Computed values

Formula & Symmetry & Method & Remark & Calculated band gap [eV] \\
\hline
Ir₄MnSc & F4̄3m, #216 & rMS-RPBEl & not the ground state & 0.00 \\
L12 Ir₃Sc & - & HSE06 hybrid DFT & - & 0.00 \\